Computed values

Task: estimate the PBEsol+U result for tetragonal Sm-Mn-Sn compound SmMn2Sn2 in I4/mmm, tetragonal (remark: not the ground state).
Answer: net moment 2.4 μB per atom